Calculated properties

- MoSiC2 (space group R3m): PET-MAD-S 1.6 (machine-learned potential) (remark: without LO-TO splitting) ω_max(Γ) 768 1/cm
- Co2Ni3Cu (space group P-3m1): MACE-MPA-0 (machine-learned potential) (remark: without LO-TO splitting) ω_max(Γ) 264 1/cm
- ScZn2Ga2 (space group I4/mmm): GGA-PBEsol (remark: without LO-TO splitting) ω_max(Γ) 295 1/cm
- ordered W0.5Mo0.5Ru3 (space group P-3m1): GGA-PBEsol (remark: without LO-TO splitting) ω_max(Γ) 260 1/cm
- KInS (space group Cmcm): PET-OMAD-S (machine-learned potential) (remark: without LO-TO splitting) ω_max(Γ) 264 1/cm
- Na5H4F (space group C2/m): GGA-PBEsol (remark: without LO-TO splitting) ω_max(Γ) 876 1/cm
- CsGaSe2 (space group C2/c): GGA-PBEsol (remark: without LO-TO splitting) ω_max(Γ) 283 1/cm
- Mg3Ir2Ag (space group P4/mmm): GGA-PBEsol (remark: without LO-TO splitting) ω_max(Γ) 360 1/cm
- Ca3MnGa3Ge2 (space group P-62m): MACE-MPA-0 (machine-learned potential) (remark: without LO-TO splitting) ω_max(Γ) 196 1/cm
- Au2Ag3 (space group R-3m): DFT-LDA (remark: without LO-TO splitting) ω_max(Γ) 194 1/cm
- HfMnAu4 (space group P4/mmm): SevenNet-0 (machine-learned potential) (remark: without LO-TO splitting) ω_max(Γ) 148 1/cm
- PtAg2Cu4 (space group R3m): GGA-PBEsol (remark: without LO-TO splitting) ω_max(Γ) 254 1/cm
- TaRu3Ge2 (space group P4/mmm): GGA-PBEsol (remark: without LO-TO splitting) ω_max(Γ) 263 1/cm
- PdAgZn2 (space group P4/mmm): PET-MAD-S 1.6 (machine-learned potential) (remark: without LO-TO splitting) ω_max(Γ) 185 1/cm
- CrIr2Rh (space group I4/mmm): PET-OMat-S (machine-learned potential) (remark: without LO-TO splitting) ω_max(Γ) 238 1/cm
- SrPd2Al (space group R-3m): GGA-PBEsol (remark: without LO-TO splitting) ω_max(Γ) 302 1/cm
- HfCoAl (space group P-62m): PET-OMat-S (machine-learned potential) (remark: without LO-TO splitting) ω_max(Γ) 336 1/cm
- Zn3S2Te (space group Imm2): SevenNet-0 (machine-learned potential) (remark: without LO-TO splitting) ω_max(Γ) 245 1/cm
- Hf2TiMoN2 (space group Amm2): GGA-PBEsol (remark: without LO-TO splitting) ω_max(Γ) 624 1/cm
- ordered Hg0.2Zn0.8S0.6Te0.4 (space group R3m): PBEsol+D3(BJ) (remark: without LO-TO splitting) ω_max(Γ) 348 1/cm
- ordered Hf0.5Ti0.5VN2 (space group R3m): GGA-PBEsol (remark: without LO-TO splitting) ω_max(Γ) 601 1/cm
- TaNb2Al9 (space group C2/m): PET-OMat-S (machine-learned potential) (remark: without LO-TO splitting) ω_max(Γ) 350 1/cm
- MoBiF6 (space group R-3): GGA-PBEsol (remark: without LO-TO splitting) ω_max(Γ) 547 1/cm
- SrZnO2 (space group Pna21): MACE-MPA-0 (machine-learned potential) (remark: without LO-TO splitting) ω_max(Γ) 499 1/cm
- MoPt3Cu2 (space group P4/mmm): SevenNet-0 (machine-learned potential) (remark: without LO-TO splitting) ω_max(Γ) 192 1/cm
- Mn2ZnC (space group R3m): GGA-PBEsol (remark: without LO-TO splitting) ω_max(Γ) 663 1/cm
- ordered In0.875Ga0.125Se (space group R3m): rVV10 (remark: without LO-TO splitting) ω_max(Γ) 235 1/cm
- LuLaO2 (space group R-3m): GGA-PBEsol (remark: without LO-TO splitting) ω_max(Γ) 437 1/cm
- ordered NiGe0.5Si0.5 (space group P21/m): SevenNet-l3i5 (machine-learned potential) (remark: without LO-TO splitting) ω_max(Γ) 358 1/cm
- RuCo3Ni3 (space group R3m): SevenNet-0 (machine-learned potential) (remark: without LO-TO splitting) ω_max(Γ) 330 1/cm
- V2Pt3Zn (space group P4/mmm): MACE-MPA-0 (machine-learned potential) (remark: without LO-TO splitting) ω_max(Γ) 256 1/cm
- Sr2Ca3Zn2 (space group C2/m): GGA-PBEsol (remark: without LO-TO splitting) ω_max(Γ) 161 1/cm